Computed values

AgBiS₂ [No. 227] by r²SCAN+D4 → minimum VB1–VB2 splitting over states near the VBM 0.00 eV, hole effective mass in the lightest direction 0.45 mₑ, effective hole mass mh* along the direction of largest mass 0.45 mₑ, energy separation to the next band at the valence band maximum 0.00 eV, maximum electron or hole effective mass over all directions 0.45 mₑ